SevenNet-0 (machine-learned potential) run on FeIr2Ge (Fm-3m) finished: lowest optical phonon at the zone centre (negative if imaginary) = -66.22 cm⁻¹
LDA run on Pt3Tl2SeS (R3m, #160) (remark: doubtful: it includes the strain energy of another functional's geometry) finished: formation energy = -0.3 eV per atom